{"formula": "α-Bi2Se3", "case": "Sb_Bi", "xc": "HSE", "distance from the Sb atom to its nearest neighbour, Se (charge 0) [Å]": 2.72, "displacement of the Sb atom from the lattice site (charge 0) [Å]": 0.00}
{"formula": "clean Si(100)-p(2×2) buckled-dimer surface after addition of 3.4 HBr per nm²", "case": "recoil ejection of SiBr from the surface, kick along the outward normal to the group SiBr as a whole, which has 3 Si-Si bonds to the surface and whose Si lies 2.07 Å below the highest atom, 1.18 nm² cell at 0 K", "xc": "r²SCAN", "mean length of its Si-Si bonds to the surface (before the kick) [Å]": 2.37, "Si-Br bond length within the group (before the kick) [Å]": 2.24, "total Bader charge of the group (before the kick) [e]": -0.15}
{"formula": "thermal AB-cycle ALD of CoSi2 (A = CoH(PF3)4, B = SiH3Cl) on Co/Si-terminated CoSi2(110)", "case": "doses: 10 Pa for 2 s then 100 Pa for 10 s, with 5 s purges", "xc": "a mean-field microkinetic model on r2SCAN+rVV10//rev-vdW-DF2 (worse than guessing on published processes)", "remark": "this model missed its lab check; growth from the precursor alone may be false; some by-products' volatility is assumed; saturation is unsure, as dense layers rebuild the surface; no growth of CoSi2; that may be false, as this functional puts deposition too far uphill", "net Co growth per cycle (100 °C) [atoms/nm²]": 0.00, "net Si growth per cycle (100 °C) [atoms/nm²]": 0.00, "net Co growth per cycle (200 °C) [atoms/nm²]": 0.00, "net Si growth per cycle (200 °C) [atoms/nm²]": 0.00}
{"formula": "4H-SiC (P63mc) with Pb on 6.25% of the C sites (3.0×10²¹ cm⁻³)", "case": "periodic array of neutral dopants, site beside 4 Si (hexagonal), at the undoped r2SCAN lattice, site symmetry 3m, no spin-orbit coupling", "xc": "LAK on r2SCAN geometries", "remark": "not checked against measurements; the structure may be peculiar to so small a cell; another form is close in energy, and other methods may prefer it; the doped cell is a semimetal", "theoretical mean energy of the second-lowest impurity band in the gap (above the valence band edge) [eV]": 1.36, "theoretical bottom of the second-lowest impurity band in the gap (above the valence band edge) [eV]": 0.99, "theoretical top of the second-lowest impurity band in the gap (above the valence band edge) [eV]": 1.73, "filling of the second-lowest impurity band in the gap [%]": 100, "share on Pb of the second-lowest impurity band in the gap [%]": 32, "share on Pb's neighbors of the second-lowest impurity band in the gap [%]": 22}
{"formula": "oxidative attack of H2O2 on the Al–P bond of the AlCl2(H2O)–PH2 cluster model of AlP in water", "case": "3 further explicit waters, etchant at 1 mol/L, multistep oxidation", "xc": "LC-ωPBE-D3(BJ)/SMD//B3LYP-D4", "remark": "this method missed its lab check; the metal has fewer neighbors than in many solids, so may react far more easily than its film; the metal may hold too few waters; ωB97M-V's barriers on metals are below measured ones", "Gibbs energy barrier at 25 °C (largest rise from the reactants or any minimum reached first) [kJ/mol]": 107.0, "log10 of the Eyring rate per bond in s⁻¹ (25 °C, 1 mol/L of etchant)": -6.0}
{"formula": "O dangling bond (backed by one Si) with added CH3 near the interface of SiO2 on Si0.75Ge0.25(001) strained to Si", "case": "5.4 Å into the amorphous SiO2 from interface 1", "xc": "HISS", "remark": "one site in one model; the site was built around H, so may be tight; a lower structure may be missing; not checked against measurements", "passivation reaction energy (negative if exothermic) exchanging atoms with graphite and H2 molecules (Fermi level at mid-gap of Si0.75Ge0.25) [eV]": -2.41, "passivation reaction energy (negative if exothermic) from CH4, releasing 1/2 H2 (Fermi level at mid-gap of Si0.75Ge0.25) [eV]": -0.96}
{"formula": "hydroxylated α-Al2O3(0001), with 15.3 bridging OH per nm²", "case": "surface Al atom (bonded to 5 O; 1.4 Å below the adsorbate-free surface's top heavy atom) beside intact adsorbed NbCl5, coverage 0.73 per nm²", "xc": "r2SCAN+rVV10", "remark": "a bond of the surface opens", "shortest bond length Al-O [Å]": 1.78, "longest bond length Al-O [Å]": 1.91}
{"formula": "W", "sg": "Im-3m", "case": "Sn randomly substituted for W, 3.0 per 100 lattice sites", "xc": "r2SCAN on PBEsol geometries", "rough share of the projected density of states at the Fermi level (on W) [%]": 99, "rough share of the projected density of states at the Fermi level (on Sn) [%]": 1}
{"formula": "a single Ta adatom on Al(110)", "xc": "r2SCAN+rVV10", "remark": "this method missed its lab check on barriers; the adatom is metastable, as it's lower once it enters or rearranges the surface; it may sink or react before it hops", "hopping diffusion barrier in the easiest direction [eV]": 2.500}
{"formula": "in-plane Si diffusion at the Ir(111)/TiN(111) coincidence interface (N-terminated TiN)", "case": "matched at 16:13 surface cells, rotated by 13.9°, TiN strained by 0.8% and 0.8%", "xc": "RPBE", "remark": "the same calculation in r2SCAN missed its lab check; an idealized interface", "energy of the substitutional Si above the most stable state of Si there [eV]": 0.00, "energy of the pair of substitutional Si and a vacancy on Ir sites above the most stable state of Si there [eV]": 0.42, "energy of the Si interstitial or interstitialcy above the most stable state of Si there [eV]": 0.24}
{"formula": "Ta2N", "sg": "P-31m", "case": "Cd_Ta, rich limits set by the pure elements or spontaneous vacancies, ignoring other compounds", "xc": "optB86b-vdW on r2SCAN geometries", "remark": "not checked against measurements", "solution energy (Ta-rich, Cd from bulk Cd) [eV]": 3.29, "solution energy (N-rich, Cd from bulk Cd) [eV]": 1.75}
{"formula": "reaction TaH3Cp2* → TaH3(Cp)* + (Cp)* on N-terminated ε-TaN(10-11)", "xc": "harmonic transition-state theory on RPBE//rev-vdW-DF2", "remark": "it probably has a faster way to split", "log10 of the backward rate constant in s⁻¹ (300 °C, per site at unit coverages)": -5.9, "log10 of the reaction probability per collision from the gas (300 °C)": 0.0}
{"formula": "inner-sphere complex formation in water ([Cr(H2O)6]³⁺ + I⁻ ⇌ [CrI(H2O)5]²⁺ + H2O)", "xc": "PBE0-D3(BJ)/SMD//B3LYP-D4 with 12 explicit outer waters", "remark": "the same calculation in ωB97M-V/SMD missed its lab check; the method's mean absolute error on like measurements is 3.3 log units", "log10 of the binding constant at 25 °C": -4.2}
{"formula": "cubic Sc2O3", "case": "Ti_i", "xc": "DD-RSH-CAM", "remark": "a lower state may be missing; this method missed its lab check", "highest stable charge [e]": 4, "lowest stable charge [e]": -2}
{"formula": "short-circuited Rh/o-Hf0.5Zr0.5O2/Rh heterostructure (polar Pca2_1 phase, all layers (111)-oriented)", "case": "6 cation planes thick, ordered alloy, fcc Rh strained to fit the film, abrupt single-domain model, polarization counted from cubic fluorite, with 1/2 O removed and 1/2 F added for each outermost cation at its top interface, at the bottom electrode", "xc": "PBEsol with a finer k-mesh on r2SCAN+rVV10 geometries", "remark": "the same calculation in r2SCAN+rVV10 missed its lab check; includes any change in the interface's bonding", "change in the electron barrier on polarization switching (pointing away from the electrode minus toward it) [eV]": -0.12}
{"formula": "gas-phase ligand exchange Rh(CH2CHCH2)3 + Al(N(CH3)2)3 → Rh(CH2CHCH2)2(N(CH3)2) + Al(CH2CHCH2)(N(CH3)2)2", "xc": "transition-state theory with Eckart tunneling on PBE0-D3(BJ)//ωB97X-D3(BJ)", "remark": "not checked against measurements; in ωB97M-V at 300 °C it's limited by the products' separation, so only an upper bound", "log10 of the rate constant in cm³ molecule⁻¹ s⁻¹ (100 °C, high-pressure limit)": -28.7, "log10 of the rate constant in cm³ molecule⁻¹ s⁻¹ (200 °C, high-pressure limit)": -24.3, "log10 of the rate constant in cm³ molecule⁻¹ s⁻¹ (300 °C, high-pressure limit)": -21.5, "log10 of the rate constant in cm³ molecule⁻¹ s⁻¹ (400 °C, high-pressure limit)": -20.0}
{"formula": "a-In–Ga–Zn–O with cation ratio In:Ga:Zn = 5:1:6", "case": "In atom (bonded to 5 O; 3.31 Å from the defect) at interstitial H (charge +1; as a hydroxyl; nearest metals Ga at 2.6 Å, In at 2.7 Å, In at 2.8 Å, In at 2.9 Å and Zn at 3.3 Å)", "xc": "HSE06 on r2SCAN geometries", "remark": "such values missed their lab check, which had only other elements; a learned potential made the glass", "quadrupole coupling C_Q of ¹¹⁵In [MHz]": 286}
{"formula": "reaction CNH2* → NH2* + C* on Sc/Si-terminated ScSi(010) (axes c < a < b)", "xc": "rev-vdW-DF2", "remark": "this method missed its lab check", "activation barrier from the adsorbed reactant [eV]": 0.88}
{"formula": "wurtzite ZnO", "sg": "P63mc", "case": "Cu on Zn's site next to Ga on Zn's site, charge +1, spin 1/2, about C1 symmetry, nucleus: Ga with 4 O at 1.84 to 1.87 Å, part of the defect, 3.37 Å from the atom with the most spin", "xc": "HSE", "remark": "rough, as it's sensitive to the k-mesh; the isotropic part lacks core polarization", "isotropic ⁶⁹Ga hyperfine coupling a [MHz]": -0.91, "axial ⁶⁹Ga hyperfine coupling b (A∥ = a + 2b) [MHz]": 0.44}
{"formula": "amorphous InGaZnO4 with 6.9 OH per nm²", "case": "band of the O-H stretch of hydrogen-bonded OH bonded to Ga and In (one mode per cell) at the reacting site after the step O-H* + O-SiH2(NEt2)* → (O)2SiH2* + HNEt2 (earlier: SiH2(NEt2)2 binds at O-H and loses NEt2 as HNEt2), 1.2 nm² cell", "xc": "rev-vdW-DF2", "remark": "not checked against measurements; one small patch, and a learned potential made the glass; the product may have lower forms", "infrared intensity (per cell, field normal to the surface) [km/mol]": 9.1}
{"formula": "amorphous ternary oxide containing gallium and zinc in a mole ratio of 1 to 5", "case": "Ga atom (bonded to 4 O at 1.83 to 1.91 Å), defect-free, quenched sample 6", "xc": "r²SCAN", "remark": "such values missed their lab check; a learned potential made the glass", "quadrupole coupling C_Q of ⁷¹Ga [MHz]": 7.3, "field-gradient asymmetry η": 0.33}
{"formula": "interstitial Cl atom in the subsurface layers of the Si/Ti-terminated Ti5Si3(0001) slab", "case": "2.1 Cl atoms/nm², most stable site 2.15 to 4.3 Å deep", "xc": "rev-vdW-DF2", "remark": "this method missed its lab check on pure metals", "absorption energy (Cl taken from gaseous HCl minus ½ H2, negative if exothermic) [eV]": -1.04, "energy relative to Cl on the surface [eV]": 1.79}
{"formula": "the reaction Ru(acac)3* → Ru(CH3C(O)CHC(CH2)O)(acac)2* + H* on Ru(10-15) precovered with 5.9 CO per nm²", "case": "1.69 nm² cell, acac: acetylacetonate", "xc": "harmonic transition-state theory on RPBE//rev-vdW-DF2", "remark": "any barrier to entering the layer is left out; may be too fast, as any rise to the separated fragments isn't counted", "log10 of the reaction probability per collision from the gas (300 °C, if the layer doesn't block it)": -32.1}
{"formula": "zinc-blende GaP", "sg": "F-43m", "case": "O on P's site next to Si on Ga's site, charge +1, spin 1/2, about Cs symmetry, nucleus: Ga with 4 P at 2.36 to 2.39 Å, 3.82 Å from the atom with the most spin, mean of 2 alike", "xc": "PBEsol on HSE06 geometries", "remark": "this charge is never the stable one; the isotropic part lacks core polarization", "isotropic ⁶⁹Ga hyperfine coupling a [MHz]": 57.1, "axial ⁶⁹Ga hyperfine coupling b (A∥ = a + 2b) [MHz]": 2.02}